InGaZnO4 (amorphous), In atom (bonded to 5 O; 2.94 Å from the defect) at an O vacancy (charge 0; the missing O was bonded to 2 Ga and 1 Zn; nearest metals Ga at 1.4 Å, Ga at 1.5 Å, Zn at 2.8 Å, In at 2.9 Å and In at 3.4 Å) / DFT (r2SCAN) (remark: not checked against measurements; a learned potential made the glass; includes a lasting rearrangement of the glass; with the core hole its sign may differ) / initial-state In 1s binding energy relative to the average for indium in the defect-free film: -0.02 eV / initial-state indium 1s core-electron binding energy minus that of the same atom without the defect: -0.04 eV